We ran r2SCAN on an O atom (bonded to 2 In and 2 Zn; 3.59 Å from the defect) at an O vacancy (charge +2; the missing O was bonded to 2 In and 2 Zn; nearest metals Zn at 2.1 Å, Zn at 2.2 Å, In at 2.3 Å, In at 2.8 Å and In at 3.3 Å) in a-In-Zn-O (cation ratio In:Zn = 1:1) (remark: not checked against measurements; a learned potential made the glass; without the cell's charged background, about 0.2 eV higher per unit of positive charge; with the core hole its sign may differ) and found that its initial-state ΔBE(O 1s) vs. the O mean in the defect-free film is -0.11 eV and its O 1s binding energy shift without final-state effects, relative to the same atom in the absence of the defect is 0.09 eV. We ran r2SCAN on an O atom (bonded to 2 In and 2 Zn; 3.77 Å from the defect) at an O vacancy (charge +2; the missing O was bonded to 5 Zn; nearest metals Zn at 2.0 Å, Zn at 2.1 Å, Zn at 2.1 Å, Zn at 2.5 Å and Zn at 2.5 Å) in amorphous In-Zn oxide (In:Zn = 1:2) (remark: not checked against measurements; a learned potential made the glass; includes a lasting rearrangement of the glass; without the cell's charged background, about 0.2 eV higher per unit of positive charge; with the core hole its sign may differ) and found that its initial-state ΔBE(O 1s) vs. the O mean in the defect-free film is -0.16 eV and its O 1s binding energy shift without final-state effects, relative to the same atom in the absence of the defect is 0.17 eV.